First-principles data

| Compound | Case | Functional | Remark | Result |
|---|---|---|---|---|
| CH3CH(CH3)NCCH3 on the Al-terminated (100) surface of NiAl | - | RPBE//rev-vdW-DF2 | the same calculation in rev-vdW-DF2 missed its lab check | formation energy (against CH4(g), NH3(g) and H2(g)) 4.43 eV |
| Ge on Si's site near the interface of SiO2 on Si0.75Ge0.25(001) strained to Si | 5.8 Å into the amorphous SiO2 from interface 1, at a site bonded to 4 O, Fermi level at the VBM of Si0.75Ge0.25, against Ge and Si | r2SCAN meta-GGA | one site in one model; not checked against measurements | formation energy (charge 0) 3.76 eV |
| Ir(100) with adsorbed CHCHCCHCO | - | rev-vdW-DF2 | this method missed its lab check | formation energy (against CH4(g), H2O(g) and H2(g)) 4.20 eV |
| interstitial N2 in a-In2O3 | at a site beside a void where it rests at charge 0 as an N2 molecule, with N bonded to no metal, and N bonded to In at 2.53 Å, In at 2.64 Å, Fermi level at the conduction band minimum, against N2 gas | HSE06 hybrid DFT | a learned potential made the glass; not checked against measurements; without dispersion; one site in one model; includes a lasting rearrangement of the glass | formation energy (charge 0) 1.56 eV |
| CH2OH adsorbed on Ru(0001) precovered with 5.9 Cl per nm² | 1.02 nm² cell | r²SCAN+rVV10//rev-vdW-DF2 | the same calculation in rev-vdW-DF2 missed its lab check on clean surfaces | formation energy (against CH4(g), H2O(g) and H2(g)) 0.98 eV; change in adsorption energy from the clean surface (positive if weaker) 0.24 eV |
| Al(hfac)(CH3) adsorbed on Al/Cu-terminated η2-CuAl(001) (axes b < c < a) | hfac: hexafluoroacetylacetonate | RPBE//rev-vdW-DF2 | the same calculation in rev-vdW-DF2 missed its lab check | formation energy (against Al(s), CH4(g), H2O(g), HF(g) and H2(g)) 9.32 eV |
| near-interface oxygen vacancy in the Al2O3/As-terminated GaAs(001) stack | 4.0 Å into the amorphous Al2O3 from interface 1, the upper As-terminated (001) face of GaAs against Al2O3, at a site bonded to 3 Al, Fermi level at the VBM of GaAs, against O2 molecules | HSE06 hybrid DFT | one site in one model; not converged with the cell's size; not checked against measurements | formation energy (charge +1) 5.31 eV; formation energy (charge 0) 4.96 eV |
| missing Si atom close to the Si3N4/Si(001) heterointerface | site coordinated to 4 Si in the Si layer, 3.8 Å from interface 1, Fermi level at the top of the Si valence band, with respect to elemental Si | r2SCAN meta-GGA | one site in one model; not checked against measurements | formation energy (charge +1) 3.08 eV |
| Rh(100) with adsorbed CHCHCCH(O)CH2CH2CC | - | optB88-vdW//rev-vdW-DF2 | the same calculation in rev-vdW-DF2 missed its lab check | formation energy (against CH4(g), H2O(g) and H2(g)) 6.75 eV |
| interstitial C near the interface of SiO2 on 4H-SiC(1-100) | 6.2 Å into the 4H-SiC from interface 2, bonded to 1 C + 2 Si at charge +2, bonded to 4 Si at charge -2, Fermi level at the VBM of 4H-SiC, against graphite | HSE06 hybrid DFT | one site in one model; not checked against measurements | formation energy (charge +2) 4.17 eV; formation energy (charge +1) 4.96 eV; formation energy (charge 0) 6.48 eV |
| atomic H adsorbed on Al/Ir-terminated IrAl(110) precovered with 2.9 CH2CHCH2 per nm² | 1.02 nm² cell | RPBE//rev-vdW-DF2 | the same calculation in rev-vdW-DF2 missed its lab check on clean surfaces | formation energy (against H2(g)) -0.53 eV; change in adsorption energy from the clean surface (positive if weaker) -0.01 eV |
| interstitial oxygen near the interface between amorphous HfO2 and the underlying amorphous Al2O3 | 4.9 Å inward from interface 1 in amorphous Al2O3, bonded to 2 Al + 1 O at q = 0 and to 3 Al at q = -2, Fermi level at a-HfO2 VBM, chemical potentials from O2 molecules | r2SCAN meta-GGA | one site in one model; the defect moves or rebonds away from this site; not converged with the cell's size; its depth differs with its charge; not checked against measurements | formation energy (charge -1) 2.36 eV; formation energy (charge -2) 3.53 eV |
| interstitial O near the interfaces of Hf0.5Zr0.5O2 on an interfacial SiO2 layer on Si(001) | 1.5 Å into the amorphous SiO2 from interface 2, the first interface of SiO2 with Hf0.5Zr0.5O2, bonded to 1 O + 1 Si at charge 0, bonded to 2 Si at charge -2, Fermi level at the VBM of Si, against O2 molecules | HISS | one site in one model; not converged with the cell's size; not checked against measurements | formation energy (charge -2) 0.47 eV |
| Cl dopant at the O site of amorphous Ga-Zn-O with cation ratio Ga:Zn = 1:1 | at an O site with original bond lengths of 1.85 and 1.89 Å (Ga–O) and 1.97 Å (Zn–O), EF at the CBM, relative to ½Cl2 and ½O2 | HSE06 hybrid DFT | a learned potential made the glass; not checked against measurements; one site in one model; includes a lasting rearrangement of the glass | formation energy (charge -1) 2.96 eV |
| V_Ga near the Al2SiO5/GaN(0001) interface | Ga-polar (0001) GaN/Al2SiO5 interface 1, 6.1 Å deep in GaN, 4 N neighbours, EF = E_VBM(GaN), referenced to α-Ga | r2SCAN meta-GGA | one site in one model; not checked against measurements | formation energy (charge 0) 7.45 eV; formation energy (charge -1) 8.43 eV; formation energy (charge -2) 9.80 eV; formation energy (charge -3) 11.58 eV |
| atomic O adsorbed on Mo(110) precovered with 1.1 PhMe per nm² | surface cell area 1.75 nm² | r²SCAN+rVV10//rev-vdW-DF2 | the same calculation in rev-vdW-DF2 missed its lab check on clean surfaces | formation energy (against H2O(g) and H2(g)) -1.93 eV |